{"compound": "freestanding HfO2 membrane with (101) faces and 8 cation layers, derived from the polar oIII polymorph (Pca2_1)", "system": "polar c axis, -3% in-plane biaxial strain, unpassivated, face labels refer to the polarization before relaxation", "method": "HSE06 on r2SCAN+rVV10 geometries", "remark": "not checked against measurements; the film left that phase as it relaxed, and what it became depends on the search", "surface excess energy per unit area, averaged over both sides and referenced to the equally strained crystal [J/m²]": 1.645, "relative energy (unstrained monoclinic P21/c bulk taken as zero) [meV per cation]": 599.7, "vacuum level (VL) offset of the +P face with respect to the −P face [eV]": 0.00}
{"compound": "a free-standing (011) film of 8 cation layers cut from polar orthorhombic (Pca21) ZrO2", "system": "polar axis c, with 3 × (O replaced by 2 F) on each face per 38 Å² cell", "method": "r2SCAN+rVV10", "remark": "not checked against measurements; includes the effect of the field from its faces' net charge", "area-normalized excess energy ΔE/2A (average of both faces, relative to the crystal and free HF and H2O at 0 K) [J/m²]": -0.657, "relative energy ΔE with the bulk m-phase (P21/c) and isolated HF and H2O at 0 K as reference states [meV per cation]": -159.3}
{"compound": "freestanding Hf0.5Zr0.5O2 membrane with (001) faces and 6 cation layers, derived from the polar oIII polymorph (Pca2_1)", "system": "polar axis c, Hf and Zr in alternate planes, with 1 × (3 O replaced by 2 N) on each face per 26 Å² cell, faces named by its polarization as cut", "method": "HSE06 on r2SCAN+rVV10 geometries", "remark": "not checked against measurements; the film left that phase as it relaxed, and what it became depends on the search", "area-normalized excess energy ΔE/2A (average of both faces, relative to the crystal and free NH3 and H2O at 0 K) [J/m²]": 4.545, "relative energy ΔE with the bulk m-phase (P21/c) and isolated NH3 and H2O at 0 K as reference states [meV per cation]": 1317.5, "vacuum level (VL) offset of the +P face with respect to the −P face [eV]": 0.23}